DFT results

## PdAuNiSn2 (P3m1), (11-20) surface, 8.7 Å film
HSE results
remark: doubtful: it includes the strain energy of another functional's geometry
surface energy: 0.94 J/m^2

## (100)-oriented CuNi₂Zr surface (#139), 7.6 Å film
GGA-PBEsol results
surface energy: 2.23 J/m^2

## VIr2Zn (P4/mmm), (110) surface, 9.9 Å film
HSEsol results
remark: doubtful: it includes the strain energy of another functional's geometry
surface energy: 2.80 J/m^2

## (11-20)-oriented IrMgO₆Sr surface (#149), 5.2 Å film
MACE-MPA-0 (machine-learned potential) results
remark: doubtful
surface energy: 0.55 J/m^2

## (11-20)-oriented lutetium oxyselenide surface (#194), 3.7 Å film
HSE results
surface energy: 0.91 J/m^2

## (110)-oriented FeMnTa₂ surface (#225), 4.3 Å film
r2SCAN+SOC results
surface energy: 2.56 J/m^2

## (010)-oriented MgPd₆Zn₅ surface (#65), 12.3 Å film
r²SCAN results
surface energy: 1.51 J/m^2

## (11-20)-oriented CdS₂Sn surface (#186), 9.9 Å film
GAM results
remark: doubtful: it includes the strain energy of another functional's geometry
surface energy: 0.14 J/m^2